First-principles data

Mo(CH₃)I₃* + H* → MoI₃* + CH₄* on Mo(110)
functional: harmonic transition-state theory on r²SCAN+rVV10//rev-vdW-DF2
remark: the same calculation in rev-vdW-DF2 missed its lab check on barriers; a bond is so stretched that an adsorbate may be little more than its pieces; the path may rise further; only an estimate, as no saddle converged
log10 of the reverse rate coefficient in s⁻¹ per surface site at 300 °C, for unit coverages of the reacting species: 4.8